First-principles data

Formula & Symmetry & Method & Result \\
\hline
Ni$_{2}$CuAl & I4/mmm & r²SCAN & ⟨V$_{Bader}$⟩(Ni) 13.8 Å3; ⟨V$_{Bader}$⟩(Cu) 11.7 Å3; ⟨V$_{Bader}$⟩(Al) 5.6 Å3 \\
CoPtTaO$_{6}$ & P4$_{2}$nm & r²SCAN+U & ⟨V$_{Bader}$⟩(Co) 7.3 Å3; ⟨V$_{Bader}$⟩(Pt) 12.3 Å3; ⟨V$_{Bader}$⟩(Ta) 8.9 Å3; ⟨V$_{Bader}$⟩(O) 10.9 Å3 \\
LaMg$_{2}$AuGe & I4mm & r²SCAN & ⟨V$_{Bader}$⟩(La) 24.1 Å3; ⟨V$_{Bader}$⟩(Mg) 7.2 Å3; ⟨V$_{Bader}$⟩(Au) 40.2 Å3; ⟨V$_{Bader}$⟩(Ge) 34.8 Å3 \\
Ba2GeSi2 & C2/m & r²SCAN & ⟨V$_{Bader}$⟩(Ba) 29.3 Å3; ⟨V$_{Bader}$⟩(Ge) 28.5 Å3; ⟨V$_{Bader}$⟩(Si) 29.1 Å3 \\
SrCo$_{3}$B$_{2}$ & P6/mmm & r²SCAN & ⟨V$_{Bader}$⟩(Sr) 14.4 Å3; ⟨V$_{Bader}$⟩(Co) 11.7 Å3; ⟨V$_{Bader}$⟩(B) 8.7 Å3 \\
K$_{4}$YPu$_{3}$O$_{12}$ & P$\bar{1}$ & r²SCAN+U & ⟨V$_{Bader}$⟩(K) 18.2 Å3; ⟨V$_{Bader}$⟩(Y) 12.6 Å3; ⟨V$_{Bader}$⟩(Pu) 14.0 Å3; ⟨V$_{Bader}$⟩(O) 15.1 Å3 \\
TaVO$_{5}$ & Pnma & r²SCAN & ⟨V$_{Bader}$⟩(Ta) 9.1 Å3; ⟨V$_{Bader}$⟩(V) 7.8 Å3; ⟨V$_{Bader}$⟩(O) 17.3 Å3 \\
Y$_{2}$Mg$_{3}$Cu$_{4}$ & C2/m & r²SCAN & ⟨V$_{Bader}$⟩(Y) 17.8 Å3; ⟨V$_{Bader}$⟩(Mg) 8.1 Å3; ⟨V$_{Bader}$⟩(Cu) 28.1 Å3 \\